DFT results

* SrAuIn intermetallic [Pnma]: DFT (r2SCAN) center of gravity of the occupied Au d-projected DOS -4.78 eV
* PdPtAu intermetallic [P4/nmm]: DFT (r2SCAN) center of gravity of the occupied Au d-projected DOS -4.08 eV